First-principles data

V$_2$Ru$_3$In [P4/mmm]; WC; calculated band gap E$_g$ 0.00 eV
molybdenum(III) chloride [R-3c]; PBE0 (remark: not the ground state); calculated band gap E$_g$ 3.15 eV